First-principles data

With rev-vdW-DF2, we obtain for the band of the C-C stretch of CH3 bonded to C (mixed with the Si-O stretch of O bonded to C and Si; O-C stretch of CH2 bonded to C and O; one mode per cell) at the reacting site after the step O-H* + SiMe3(OEt) → O-SiMe2(OEt)* + CH4 on α-cristobalite SiO2(101) with 4.9 single silanols per nm² (1.6 nm² cell) (remark: the product may have lower forms) an average length of the stretching bonds of 1.513 Å.
With rev-vdW-DF2, we obtain for the band of the C-H stretch of CH3 bonded to N (the lower in wavenumber of 2 such; 3 modes per cell) at the reacting site after the step N-H* + Hf(NMe2)4 → N-Hf(NMe2)3* + HNMe2 on β-Si3N4(10-10) with surface densities of 4.5 nm⁻² for NH2 and 4.5 nm⁻² for NH (1.3 nm² supercell) (remark: the product may have lower forms) an average length of the stretching bonds of 1.115 Å.
With r2SCAN+rVV10, we obtain for the band of the C-C stretch of CH2 bonded to C and Ru (mixed with the umbrella of CH3 bonded to C; scissor of CH2 bonded to C and Ru; the higher in wavenumber of 2 such; one mode per cell) at the reacting site after the step Ru(dmbd)(CO)3 → Ru(dmbd)(CO)2* + CO (dmbd = 2,3-dimethylbutadiene) on α-Al2O3(0001) (hydroxylated, bridging OH: 15.3 nm⁻²) (1.4 nm² supercell) (remark: the product may have lower forms) an average length of the stretching bonds of 1.437 Å, a Cartesian IFC between the bonded atoms in the bond direction of 27.0 eV/Å² and a relative weight of the specified vibration in the band of 26 %.
Calculations on the band of the antisymmetric Mo-O stretch of O bonded to Mo (one mode per cell) at the reacting site before the step O-H* + O-MoO2Cl* → (O)2MoO2* + HCl (earlier: MoO2Cl2 binds at O-H and loses Cl as HCl) on OH/H-terminated Si(100)-(2×1) (one of each per dimer, all OH on the same side of the dimer row) (1.2 nm² supercell) with PBEsol (remark: another conformer than in r2SCAN+rVV10) yield an average length of the stretching bonds of 1.705 Å.
Calculations on the band of the N-H stretch of NH bonded to C and two Mo (one mode per cell) at the reacting site after the step aniline → NHPh* + H* (aniline dissociates at a bond to H) on clean Mo(110) (1.1 nm² supercell) with r2SCAN+rVV10 (remark: the product may have lower forms) yield an average length of the stretching bonds of 1.019 Å and a Cartesian IFC between the bonded atoms in the bond direction of 38.9 eV/Å².
With PBEsol, we obtain for the band of the O-H stretch of OH bonded to Ga and In (one mode per cell) at the reacting site before the step O-H* + Si(OEt)4 → O-Si(OEt)3* + EtOH on amorphous InGaZnO4 slab bearing 6.9 OH per square nanometer of surface (1.2 nm² supercell) (remark: one small patch, and a learned potential made the glass) an average length of the stretching bonds of 0.975 Å.
Calculations on the band of the O-H stretch of hydrogen-bonded OH bonded to two Hf (the higher in wavenumber of 2 such; one mode per cell) at the reacting site after the step N-H* + MoO2Cl2 → N-MoO2Cl* + HCl on monoclinic HfO2(001) surface after amination, with 3.8 bridging NH2 per nm² and 3.8 bridging OH per nm² (1.1 nm² supercell) with rev-vdW-DF2 (remark: the product may have lower forms) yield an average length of the stretching bonds of 1.018 Å.
With rev-vdW-DF2, we obtain for the band of the symmetric Rh-Al stretch of Al bonded to two C and three Rh (mixed with the motion of the slab's own bonds; one mode per cell) at the reacting site after the step AlMe3 → AlMe2* + Me* on clean Rh(111) (1.0 nm² supercell) (remark: the product may have lower forms) an average length of the stretching bonds of 2.447 Å.
With r2SCAN+rVV10, we obtain for the band of the Al-O stretch of OH bonded to Al and Hf (one mode per cell) at the reacting site after the step O-H* + HfCl4 → O-HfCl3* + HCl on (10-10) face of AlN whose topmost Al atoms each carry one OH and whose topmost N atoms each carry one H (0.9 nm² supercell) (remark: the product may have lower forms) an average length of the stretching bonds of 1.774 Å and a Cartesian IFC between the bonded atoms in the bond direction of 14.5 eV/Å².
With PBEsol, we obtain for the band of the antisymmetric C-H stretch of CH3 bonded to C (3 modes per cell) at the reacting site after the step AlMe2(OiPr) → AlMe(OiPr)* + Me* on clean Ru(0001) (1.0 nm² supercell) (remark: the product may have lower forms) an average length of the stretching bonds of 1.103 Å.